Calculated properties

compound & space group & theory & result \\
\hline
RbNi3HgS2 & R-3m & GGA-PBEsol & magnetic moment per atom 0.00 Bohr magnetons per atom \\
Ca2SbI & R-3m & r²SCAN & optical dielectric constant calculated with r2SCAN 6.11 \\
Zr6RuPbSe & P-6 & anisotropic Eliashberg theory in r²SCAN & anisotropic Eliashberg Tc (r2SCAN) 2.6 K \\
Th2AsON & No. 156 & r²SCAN & electron band mass 0.91 m₀ \\